Crystal; Space group; System; Functional; Remark; Result
TiNi3; I4/mmm; (100) surface, 5.3 Å film; AM05; -; electronic DOS in a window of about ±0.2 eV centered on the Fermi energy 1.065 states/eV per atom
ZrNb2Te6; C2/m; -; DFT-LDA; -; electronic DOS in a window of about ±0.2 eV centered on the Fermi energy 0.547 states/eV per atom
orthorhombic WMo2Si6(001) slab; Fmmm, #69; 13.6 Å slab; HSE06 hybrid DFT; -; electronic DOS in a window of about ±0.2 eV centered on the Fermi energy 0.188 states/eV per atom
Sc3Ir2Cu; Cmmm; -; r2SCAN+SOC; -; electronic DOS in a window of about ±0.2 eV centered on the Fermi energy 0.507 states/eV per atom
rhombohedral ScMoO2(10-10) slab; R-3m, #166; 4.4 Å slab; r2SCAN meta-GGA; doubtful; electronic DOS in a window of about ±0.2 eV centered on the Fermi energy 0.258 states/eV per atom
tetragonal WPd5Cu4(101) slab; P4/mmm, #123; 11.0 Å slab; WC; -; electronic DOS in a window of about ±0.2 eV centered on the Fermi energy 0.652 states/eV per atom
monoclinic PdTe5(100) slab; P2/m, #10; 10.2 Å slab; HSE06 hybrid DFT; -; electronic DOS in a window of about ±0.2 eV centered on the Fermi energy 0.479 states/eV per atom
cubic MgAu2Sn; Fm-3m, #225; -; r2SCAN+SOC; -; "electronic DOS in a window of about ±0.2 eV centered on the Fermi energy 0.274 states/eV per atom; average electron speed at the Fermi level 10.99 10⁵ m/s"
rhombohedral BaSrPtZn(11-20) slab; R3m, #160; 8.9 Å slab; HSE06 hybrid DFT; -; electronic DOS in a window of about ±0.2 eV centered on the Fermi energy 0.401 states/eV per atom
tetragonal Ca3Mg4Sc(110) slab; P4/mmm, #123; 5.3 Å slab; HSE06 hybrid DFT; doubtful; electronic DOS in a window of about ±0.2 eV centered on the Fermi energy 0.809 states/eV per atom
LaCr2P2; I4/mmm; -; DFT (PBEsol); -; "electronic DOS in a window of about ±0.2 eV centered on the Fermi energy 0.856 states/eV per atom; spin polarisation in the vicinity of the Fermi level 32.39 %; G_Hill 46.89 GPa; Hill-averaged Young's modulus 124.8 GPa; elastic constant C11 179.6 GPa; elastic constant C12 99.72 GPa"
rhombohedral MgAg3In3(10-11) slab; R-3, #148; 12.7 Å slab; r2SCAN+SOC; -; electronic DOS in a window of about ±0.2 eV centered on the Fermi energy 0.349 states/eV per atom